Simulation summary

When Ta3MoS7Se (R3m, rhombohedral) is calculated with rVV10, the density of states within about 0.4 eV of the Fermi level is 0.530 states/eV per atom.
We ran mBEEF on a molybdenum atom occupying a niobium lattice site (6-fold site) in niobium boride (Nb3B2) (P4/mbm, tetragonal) (1 out of 18) and found that its density of states within about 0.4 eV of the Fermi level is 0.288 states/eV per atom.
When neutral antisite indium on the gallium sublattice (site 2 of 5) in Ba-In-Ga compound Ba2InGa7 (P-4m2, tetragonal) (30 atoms/cell) is calculated with hybrid DFT (HSE06), the density of states within about 0.4 eV of the Fermi level is 0.227 states/eV per atom.
We ran hybrid DFT (HSE06) on a nickel atom occupying a ruthenium lattice site (next to 2 Al, 2 Rh, 4 Ru and 6 Ti) in Ti-Ru-Rh-Al compound Ti2Ru3RhAl2 (Pmm2, orthorhombic) (1 out of 12) and found that its density of states within about 0.4 eV of the Fermi level is 0.188 states/eV per atom.
When Ti2Nb6GaB7 (Fmm2) (middle pair) is calculated with hybrid DFT (HSE06), the density of states within about 0.4 eV of the Fermi level is 0.235 states/eV per atom.
We ran DFT (PBEsol) on a neutral hafnium vacancy defect in Hf-Ru-Zn compound Hf2RuZn (P4/mmm, tetragonal) (32 atoms/cell) and found that its density of states within about 0.4 eV of the Fermi level is 0.519 states/eV per atom.
When a neutral interstitial nitrogen atom in La-Pd-Ni compound LaPd8Ni4 (I4/mmm, tetragonal) (26 atoms/cell) is calculated with DFT (r2SCAN), the density of states within about 0.4 eV of the Fermi level is 0.845 states/eV per atom, the spin polarisation near the Fermi level is -42.58 %, the net spin moment of the cell is 7.167 μB and the largest spin moment on one atom is 1.006 μB.
When neutral antisite strontium on the calcium sublattice (next to 3 Ca, 1 Sr and 12 Zn) in Sr-Ca-Zn compound SrCa3Zn8 (P3m1, trigonal) (36 atoms/cell) is calculated with DFT (PBEsol), the density of states within about 0.4 eV of the Fermi level is 0.477 states/eV per atom.
We ran DFT (PBEsol) on HfTi3Ta4Si4 (Amm2) and found that its density of states within about 0.4 eV of the Fermi level is 0.562 states/eV per atom and its energy of mixing from TiTaSi and HfTaSi in the I4/mmm structure is 10.07 meV/atom.
We ran vdW-DF3-opt1 on the Sc-Zr-Sn compound ScZr3Sn2 (P-4m2, tetragonal) and found that its density of states within about 0.4 eV of the Fermi level is 0.906 states/eV per atom.
We ran hybrid DFT (HSE06) on Se substituting for N (site 3 of 5) in Hf3Nb4C2N5 (P1) (1 in 10) (remark: doubtful: the cells may differ in a second way, such as a distortion that only some of them made, so their differences needn't come from the stated change) and found that its density of states within about 0.4 eV of the Fermi level is 0.213 states/eV per atom.
When the Mg-Ag-Ga compound Mg2AgGa8 (Cmmm, orthorhombic) is calculated with SOGGA, the density of states within about 0.4 eV of the Fermi level is 0.356 states/eV per atom.